DD-PBE0 on HSE06 geometries run on cubic Y2O3 in Ia-3, Cu on Y's site, charge +1, spin 1/2, on the Y site with 6 O at a mean 2.28 Å, about C1 symmetry, nucleus: Cu with 4 O at 1.86 to 1.91 Å, part of the defect, 3.23 Å from the atom with the most spin (remark: not checked against measurements) finished: quadrupole coupling eQVzz/h of ⁶³Cu = 104 MHz